Calculated properties

hydroxylated monoclinic HfO2(-111), with 2.3 terminal OH and 2.3 bridging OH per nm², I atom (in HfI2; bonded to Hf) of the adsorbed product of the step O-H* + O-HfI3* → (O)2HfI2* + HI (earlier: HfI4 binds at O-H and loses I as HI), coverage 0.76 per nm² | r2SCAN+rVV10 (remark: the product may have lower forms) | length of the I–Hf bond 2.73 angstrom | z coordinate relative to the highest non-hydrogen atom of the slab without adsorbate 3.0 angstrom